DFT results

1. amorphous indium-gallium oxide (3:1 In:Ga), H atom (neighbours In at 1.84 Å (which has 4 O), In at 1.93 Å (5 O); nearest O at 2.56 and 2.65 Å; H at 2.06 Å) at an O vacancy holding two H (charge 0; as two H on metals; the missing O was bonded to 4 In; nearest metals In at 2.2 Å, In at 2.2 Å, In at 2.2 Å, In at 2.4 Å and In at 3.7 Å): HSE06 on r2SCAN geometries (remark: such values missed their lab check, which had only other elements; a learned potential made the glass) quadrupole coupling C_Q of ²H 0.069 MHz, field-gradient asymmetry η 0.15
2. CH₃CH(CH₂)NCCH₃* dissociation to CH₃C(CH₂)NCCH₃* + H* on the CoSi₂(110) surface exposing both Co and Si: harmonic transition-state theory on RPBE//rev-vdW-DF2 (remark: the surface itself rearranges) log10 of the backward rate constant in s⁻¹ (300 °C, per site at unit coverages) 7.3
3. the reaction SiH2Cl2* → SiHCl2* + H* on Ru/Si-terminated CsCl-type RuSi(110) precovered with 14.4 Si per nm², 0.97 nm² cell: harmonic transition-state theory on r2SCAN+rVV10//rev-vdW-DF2 (remark: the same calculation in rev-vdW-DF2 missed its lab check on clean surfaces' barriers; the surface itself rearranges) log10 of the backward rate constant in s⁻¹ (300 °C, per site at unit coverages) 2.9
4. germanium-doped GaSb (F-43m) with a dopant concentration of 5.5×10²⁰ atoms/cm³ (3.12% of the gallium replaced), periodic dopant array, charge state q = 0, cell fixed to the undoped r2SCAN+rVV10 lattice, no SOC: r2SCAN (remark: not checked against measurements) Fermi level above the conduction band edge (undoped host with as many electrons in rigid bands) 0.544 eV, density of states at the Fermi level (undoped host with as many electrons in rigid bands) 3e+21 per eV per cm³
5. Si(111), with one OH on each top Si atom, ordered monolayer of the silanetriol C10H7F17O3Si (O-H* + R-Si(OH)3 → O-Si(OH)2R* + H2O, R = 1H,1H,2H,2H-perfluorodecyl), surface density 3.13 molecules per nm², 2 in each cell: optB88-vdW on rev-vdW-DF2 geometries (remark: not checked against measurements; the silanes aren't cross-linked) reaction energy per molecule (from the uncoated surface and the gas, negative if favourable) -2.20 eV
6. AlN(0001) with 3 F per 4 outermost Al atoms, ligand transfer F* + Hacac → acac* + HF, which hands acac to a top Al atom (originally bonded to 3 N and 3 F), surface area of 1.33 nm² per cell: transition-state theory on rev-vdW-DF2//r2SCAN+rVV10 (remark: r2SCAN+rVV10 missed its lab check on barriers; a bond has opened before the start, over an unknown barrier; the barrier may be largely the molecule's release from another site; the polar slab has an unscreened field; the products lie above the transition state) log10 of the rate constant of crossing the barrier in s⁻¹ (from the adsorbed state, 150 °C) 6.7, log10 of the rate constant of crossing the barrier in s⁻¹ (from the adsorbed state, 250 °C) 7.9, log10 of the rate constant of crossing the barrier in s⁻¹ (from the adsorbed state, 350 °C) 8.7
7. bare Ni(111), ordered monolayer of the alcohol C8H18O (R-OH → RO* + ½ H2, R = octyl), 5.5 molecules per nm², 2 per cell: r2SCAN+rVV10 on rev-vdW-DF2 geometries (remark: this kind of calculation missed its lab check; such changes were mostly too negative) change in work function on coating -1.92 eV
8. free-standing GeO₂(110) thin film (rutile, P42/mnm, 6 cation layers), 2×1 cell, bare faces, 2 nitrogen in place of oxygen and 1 oxygen vacancy per 36 Å² cell, dopants in the second cation layer: PBEsol on r2SCAN+rVV10 geometries (remark: the same calculation in r2SCAN+rVV10 missed its lab check) segregation energy from the film's middle (negative if favorable) -0.228 eV per N
9. W on Zn's site with added H near the interface of amorphous HfO2 on amorphous InGaZn4O7, 2.7 Å into the amorphous InGaZn4O7 from interface 1: HISS (remark: one site in one model; shallow levels aren't counted; includes a wider rearrangement of the stack; its depth differs with its charge) stable charge with the Fermi level at the VBM of amorphous InGaZn4O7 5 e, stable charge with the Fermi level at the CBM of amorphous InGaZn4O7 2 e
10. a-InGaZnO (In:Ga:Zn = 10:1:1), O atom (bonded to 3 In and 1 Zn; 2.99 Å from the defect) at an O vacancy with one H 2.7 Å away (charge -1; as H on metal; the missing O was bonded to 3 In; the metals nearest to the vacant site are Ga at 1.6 Å, In at 2.1 Å, In at 2.1 Å, In at 2.2 Å and In at 3.9 Å): LAK on r2SCAN geometries (remark: such values missed their lab check; a learned potential made the glass; it may ionize in a larger cell; metals trap two of the electrons, and in HSE06 such forms are almost never as stable as charge +1) quadrupole coupling C_Q of ¹⁷O -1.86 MHz
11. otherwise bare Ge(001)-(2×1), reaction SiCl3* → SiCl2* + Cl* (decomposition of an adsorbed fragment; the group's Cl moves to a surface Ge atom that is two bonds from its site, and its Si atom bonds to a surface Ge atom that is two bonds from its site) at the two atoms of one dimer (Ge-SiCl3 and Ge-Cl), A = 2.56 nm² per surface cell: r2SCAN+rVV10 (remark: not checked against measurements; a state with two lone dangling bonds may have a lower, spin-polarized form) reaction energy 0.37 eV
12. amorphous In-Ga oxide (In:Ga = 1:1), In atom (with a share of the trapped electrons; neighbours O at 2.15, 2.15, 2.16 and 2.32 Å; nearest metal Ga at 2.96 Å; 1.74 Å from the defect) at an O vacancy (charge 0; the missing O was bonded to 3 In and 1 Ga; nearest metals In at 1.7 Å, Ga at 1.8 Å, In at 2.2 Å, In at 2.6 Å and Ga at 3.0 Å): LAK on r2SCAN geometries (remark: such values missed their lab check, which had only other elements; a learned potential made the glass) quadrupole coupling C_Q of ¹¹⁵In 153 MHz, field-gradient asymmetry η 0.54
13. monoclinic ZrO₂ (space group P2₁/c, No. 14), pair made of an O monovacancy and a Nb-on-Zr substitution, charge +2, spin 1/2, on the O site with 3 Zr at a mean 2.09 Å, about C1 symmetry, nucleus: Nb with 6 O at 1.93 to 2.24 Å, part of the defect and with the most spin: r2SCAN on HSE06 geometries (remark: not checked against measurements) quadrupole coupling eQVzz/h of ⁹³Nb 74.0 MHz
14. amorphous HfO₂ film on amorphous SiO₂, Si atom (bonded to 3 O at 1.59 to 1.61 Å and 1 F at 1.63 Å; bonded to the added F; 1.3 Å into the amorphous SiO2 from the interface) at an O vacancy with added 2 F (charge 0; 0.5 Å into the amorphous HfO2 from the interface) in a stack: r2SCAN ΔSCF on HSE06 geometries (remark: atoms' shifts narrowly missed their lab check; one small model of the interface; includes a wider rearrangement of the stack; the frozen core made Si's shifts 12% too large in test molecules) core-level Si 2p binding-energy shift (relative to the mean line inside the amorphous SiO2 without the defect) 0.89 eV
15. a-InGaZnO (In:Ga:Zn = 1:2:1), O atom (bonded to 1 In, 1 Ga and 1 Zn at 1.80 to 2.14 Å), quenched sample no. 8, free of defects: r2SCAN (remark: such values missed their lab check; a learned potential made the glass) quadrupole coupling C_Q of ¹⁷O 5.35 MHz, field-gradient asymmetry η 0.52
16. amorphous gallium-zinc oxide (1:2 Ga:Zn), O atom (bonded to 3 Zn; 3.08 Å from the defect) at an O vacancy (charge +2; the missing O was bonded to 1 Ga and 3 Zn; nearest metals Zn at 2.5 Å, Zn at 2.7 Å, Zn at 2.8 Å, Zn at 2.9 Å and Ga at 3.0 Å): LAK on r2SCAN geometries (remark: such values missed their lab check; a learned potential made the glass; includes a lasting rearrangement of the glass) quadrupole coupling C_Q of ¹⁷O 3.78 MHz
17. initially bare Mo(110), then modified (added Br: 7.2 per nm²), recoil ejection of MoBr from the surface, kick along the outward normal to the group MoBr as a whole with ligands that it shared with its neighbours, which has 10 Mo-Mo, 1 Mo-Br and 2 Br-Mo bonds to the surface and whose Mo lies 2.07 Å below the highest atom, 0.84 nm² cell at 0 K, one trajectory after a recoil of 11.04 eV: r2SCAN molecular dynamics rise of the MoBr (at 15.76 fs) 0.540 Å, rise of the MoBr (at 32.77 fs) 1.06 Å, rise of the MoBr (at 51.35 fs) 1.55 Å, rise of the MoBr (at 71.94 fs) 2.02 Å, rise of the MoBr (at 99 fs) 2.56 Å, rise of the MoBr (at 128.31 fs) 3.05 Å
18. InGaAs₂, As recoil, zinc blende, CuAu-type order, NN shell 2 Ga + 2 In, N = 144 atoms, 0 K, recoil direction d = [-1, 0.89, 0.53] at 12° to the nearest bond, impact parameter 0.5 Å w.r.t. the Ga atom 2.4 Å ahead, one trajectory, E_recoil = 10.9 eV: HSE06 on r2SCAN geometries (remark: not checked against measurements) potential energy over the perfect crystal's (at the trajectory's highest frame) 8.71 eV
19. amorphous indium-gallium oxide (1:2 In:Ga), Ga atom (neighbours O at 1.84, 1.86, 1.88 and 1.91 Å; nearest metal In at 2.94 Å; 2.38 Å from the defect) at interstitial H (charge +1; as a hydroxyl; nearest metals Ga at 2.4 Å, Ga at 2.5 Å, In at 2.5 Å, Ga at 2.6 Å and In at 2.8 Å): HSE06 on r2SCAN geometries (remark: such values missed their lab check; a learned potential made the glass) quadrupole coupling C_Q of ⁷¹Ga 28.3 MHz, field-gradient asymmetry η 0.41
20. NH₃-mediated Si–Ge bond hydrolysis in Si(GeH₃)₃–GeH₃ (SiGe cluster model) in water, 3 added explicit waters, c(etchant) = 1 mol/L, along the associative path: ωB97M-V/SMD//B3LYP-D4 (remark: this method missed its lab check) electronic energy of the product complex relative to the separated reactants -61.7 kJ/mol
21. reaction Ti(CH3)2Cp2* + H* → Ti(CH3)2(Cp)* + CpH* on Si-terminated C49-TiSi2(021) (axes a < c < b): r2SCAN+rVV10//rev-vdW-DF2 (remark: this method puts whole depositions too far uphill) reaction energy (each species adsorbed separately) -0.10 eV
22. GaN (hexagonal, P63mc) with 2.78% B occupancy on the Ga site (1.2×10²¹ cm⁻³), periodic dopants in the neutral charge state, lattice vectors of the r2SCAN-relaxed undoped host, spin-orbit effects omitted: LAK on r2SCAN geometries (remark: the same calculation in HSE06 missed its lab check) calculated change in the band gap on doping (between the host-like band edges) -0.066 eV
23. monoclinic HfO₂, space group P21/c, with Al on 9.38% and P on 9.38% of cation sites, cell and ions relaxed to zero stress, single Hf₂₆Al₃P₃O₆₄ SQS cell: r2SCAN+rVV10 (remark: not checked against measurements) calculated band gap (counting any defect levels) 4.4 eV
24. bixbyite In2O3 (space group Ia-3), Mo on In's site next to a vacancy of In, in its lowest form at each charge: DD-r2SCAN (remark: not checked against measurements) lowest principal value of the elastic dipole (positive if it expands the crystal) (charge 0) -3.3 eV, middle principal value of the elastic dipole (positive if it expands the crystal) (charge 0) 0.2 eV, highest principal value of the elastic dipole (positive if it expands the crystal) (charge 0) 2.3 eV
25. cubic InP (space group F4̄3m, No. 216), pair made of a C-on-P substitution and a C-on-P substitution, charge +1, spin 1/2, about Cs symmetry, nucleus: P with 4 In at 2.54 to 2.60 Å, 2.56 Å from the atom with the most spin, mean of 2 alike: DD-PBE0 on HSE06 geometries (remark: this charge is never the stable one) net spin on the atom (in its Voronoi cell) 0.047 electrons
26. interstitial H in amorphous Ga2O3, 180-atom sample no. 8: HISS + transition-state theory with r2SCAN prefactors (remark: a learned potential made the glass; the activation energy is too high, to judge by measurements) activation energy of the defect's diffusivity (charge +1, 100 to 400 °C) 1.08 eV, log10 of the diffusivity's Arrhenius prefactor in cm²/s (charge +1, 100 to 400 °C) -2.9
27. clean Si₀.₅Ge₀.₅(100)-p(2×2) with buckled dimers, surface Ge atom (bonded to 3 Si, and to B of the adsorbate; 0.4 Å below the adsorbate-free surface's top heavy atom) beside reacted BF3 (split into BF2 (on Ge) and F (on Si)), adsorption density 0.82 nm⁻²: HSE06 ΔSCF on r2SCAN+rVV10 geometries (remark: its lab check passed, but had no case like this; one random arrangement of the alloy; a 3p hole stands in for the 3d one; other products may be lower) core-level Ge 3d5/2 binding energy (from the vacuum level of the adsorbate-free surface, calibrated to one measured line) 34.12 eV, core-level Ge 3d5/2 binding-energy shift (relative to the substrate's own line) 0.18 eV
28. Ru(0001)-p(2×2)-O (θ = 1/4, hcp sites), Cl atom (bonded to Ta, and to Ru of the surface; one of 2 alike) of intact adsorbed TaCl5, adsorption density 0.99 nm⁻²: r2SCAN ΔSCF on r2SCAN+rVV10 geometries (remark: not checked against measurements) core-level Cl 2p3/2 binding-energy shift (relative to Cl bonded to Ta in gaseous TaCl5, a mean over 5 such atoms, after adding the adsorbate-free surface's work function) -1.96 eV, initial-state part of the Cl 2p3/2 shift (relative to Cl bonded to Ta in gaseous TaCl5, a mean over 5 such atoms, after adding the adsorbate-free surface's work function) 0.36 eV, final-state (screening) part of the Cl 2p3/2 shift (relative to Cl bonded to Ta in gaseous TaCl5, a mean over 5 such atoms, after adding the adsorbate-free surface's work function) -2.32 eV
29. Al₃O₃N glass, one Ne atom, at rest in the lowest-energy site of one cell, centered 2.22 Å from the nearest atom of the pristine glass, shortest contact Ne–O 2.39 Å: r2SCAN+rVV10 (remark: a learned potential made the glass) Bader charge of Ne -0.06 e, largest displacement of an atom of the glass 0.18 Å, strain energy of the glass 0.11 eV
30. ZrF₄ + TiCl₄ → ZrClF₃ + TiCl₃F (gas-phase ligand exchange): ωB97M-V//ωB97X-D3(BJ) (remark: not checked against measurements) reaction enthalpy at 298 K -3.6 kJ/mol, Gibbs energy of reaction at 100 °C and 1 bar -12.5 kJ/mol, Gibbs energy of reaction at 200 °C and 1 bar -14.9 kJ/mol, Gibbs energy of reaction at 300 °C and 1 bar -17.3 kJ/mol, Gibbs energy of reaction at 400 °C and 1 bar -19.7 kJ/mol
31. Fd-3m diamond containing 2.8×10²¹ cm⁻³ of substitutional Te (1.56% of all C sites), non-SOC calculation, ordered array of charge-neutral dopants, undoped r2SCAN cell parameters, dopant point group 3m: HSE06 on r2SCAN geometries (remark: not checked against measurements; another form is close in energy, and other methods may prefer it) shift of the valence band edge on doping (aligned at the host's cores) 0.103 eV, spectral weight kept by the valence band edge 89 %, share of the valence band edge on Te 6.4 %
32. a free-standing (100) film of 6 cation layers cut from cubic (Fm-3m) HfO2, with 2 H2O taken up on each face per 25 Å² cell: r2SCAN+rVV10 (remark: not checked against measurements; the film left that phase as it relaxed, and what it became depends on the search; sensitive to the arrangement of H) spacing between cation layers 1 and 2 (counted from the face with the higher vacuum level) 2.605 Å, spacing between cation layers 2 and 3 (counted from the face with the higher vacuum level) 2.612 Å, spacing between cation layers 3 and 4 (counted from the face with the higher vacuum level) 2.613 Å, spacing between cation layers 4 and 5 (counted from the face with the higher vacuum level) 2.613 Å, spacing between cation layers 5 and 6 (counted from the face with the higher vacuum level) 2.628 Å